According to r²SCAN, Sc6RuPd5 (space group Cmmm, No. 65) has a nearest-neighbour bond length d(Sc–Ru) of 2.79 Å and a nearest-neighbour bond length d(Sc–Pd) of 2.81 Å.